Simulation summary

zinc-blende GaAs (space group F-43m), C on As's site next to a vacancy of As, net spin 1 μB at charge +1 and 0 μB at charge 0 by DD-r²SCAN (remark: one charge is never the lowest (negative U); other motions may carry the capture; one vibration describes it poorly; from an extrapolated curve; such barriers missed their lab check, and real ones can be far lower) => Marcus activation energy for electron capture by the defect in charge state +1 0.11 eV
cubic diamond (carbon), complex of a hydrogen interstitial and a monovacancy, total spin moment of 2 μB in the -1 charge state and 1 μB in the -2 charge state by HSE06 (remark: such barriers missed their lab check, and real ones can be far lower) => Marcus activation energy for electron capture by the defect in charge state -1 0.88 eV
4H-silicon carbide, complex of a silicon vacancy defect and a nitrogen substitutional on carbon, C_h–Si_k site pair, total magnetization 1 μ_B (q = 0) and 2 μ_B (q = -1) by HISS (remark: may be a broken-symmetry spin state; such barriers missed their lab check, and real ones can be far lower) => Marcus activation energy for electron capture by the defect in charge state 0 1.34 eV, hole capture barrier E<sub>b</sub> (classical, CCD, initial charge state q = -1) 1.50 eV, nonradiative hole capture barrier in the Marcus approximation, charge state -1 before capture 1.72 eV
beta-Ga2O3 (space group C2/m), Hf on Ga's site next to a vacancy of Ga, on the Ga site with 4 O neighbours at a mean 1.84 Å and the Ga site with 4 O neighbours at a mean 1.84 Å, net spin 1 μB at charge -1 and 0 μB at charge -2, in a metastable form at charge -1 by DD-r²SCAN (remark: it has rearranged away from the named sites; one charge is never the lowest (negative U); the host also self-traps holes; such barriers missed their lab check, and real ones can be far lower) => nonradiative hole capture barrier in the Marcus approximation, charge state -2 before capture 0.14 eV
low quartz (silica), complex of a carbon substitutional on silicon and an aluminum substitutional on silicon, total spin moment of 1 μB in the 0 charge state and 0 μB in the -1 charge state by HISS (remark: other motions may carry the capture; the carrier changes its orbital on the way; one vibration describes it poorly; such barriers missed their lab check, and real ones can be far lower) => Marcus activation energy for electron capture by the defect in charge state 0 1.67 eV
silicon, complex of a chromium interstitial and indium on a lattice site, total spin moment of 4 μB in the +1 charge state and 5 μB in the 0 charge state by r2SCAN (remark: such barriers missed their lab check, and real ones can be far lower) => Marcus activation energy for electron capture by the defect in charge state +1 1.00 eV, nonradiative hole capture barrier in the Marcus approximation, charge state 0 before capture 0.06 eV
gallium nitride, complex of a nitrogen vacancy defect and an iron substitutional on gallium, total magnetic moment 5 μB for q = +3 and 4 μB for q = +2, metastable configuration at q = +3 by r2SCAN (remark: one charge would lose its carrier to a band; from an extrapolated curve; such barriers missed their lab check, and real ones can be far lower) => nonradiative hole capture barrier in the Marcus approximation, charge state +2 before capture 0.64 eV
monoclinic ZrO2 (space group P21/c), Ba on Zr's site, net spin 1 μB at charge -1 and 0 μB at charge -2 by HISS (remark: one charge is never the lowest (negative U); the host also self-traps holes; such barriers missed their lab check, and real ones can be far lower) => nonradiative hole capture barrier in the Marcus approximation, charge state -2 before capture 0.02 eV
IGZO (space group P2/m), complex of a tungsten substitutional on indium and a hafnium substitutional on indium, ordered cation sublattice, on the In site of 6 O neighbours (2.19 Å mean bond length) and the In site of 6 O neighbours (2.19 Å mean bond length), net spin 1 μB at +3, 2 μB at +2, in a metastable state at +2 by HSE06 (remark: the pair isn't bound at some charges; from an extrapolated curve; such barriers missed their lab check, and real ones can be far lower) => Marcus activation energy for electron capture by the defect in charge state +3 0.06 eV, nonradiative hole capture barrier in the Marcus approximation, charge state +2 before capture 0.56 eV
cubic indium oxide, nitrogen substitutional on oxygen, total spin moment of 1 μB in the 0 charge state and 0 μB in the -1 charge state by r2SCAN (remark: the host also self-traps holes; such barriers missed their lab check, and real ones can be far lower) => nonradiative hole capture barrier in the Marcus approximation, charge state -1 before capture 0.06 eV
anatase titanium dioxide (space group I4<sub>1</sub>/amd), nickel substitutional on titanium, total spin moment of 2 μB in the +2 charge state and 1 μB in the +1 charge state by r2SCAN (remark: the same atoms are lower as another defect; one charge would lose its carrier to a band; other motions may carry the capture; the carrier moves to other atoms on the way, and a lower barrier may exist; from an extrapolated curve; such barriers missed their lab check, and real ones can be far lower) => Marcus activation energy for electron capture by the defect in charge state +2 1.02 eV
m-hafnium oxide, complex of a fluorine substitutional on oxygen and a barium substitutional on hafnium, 3-coordinate O site, mean O–Hf bond length 2.08 Å, spin-only moments 1 μB (charge 0) and 0 μB (charge -1) by r2SCAN (remark: one charge is never the lowest (negative U); from an extrapolated curve; such barriers missed their lab check, and real ones can be far lower) => Marcus activation energy for electron capture by the defect in charge state 0 1.55 eV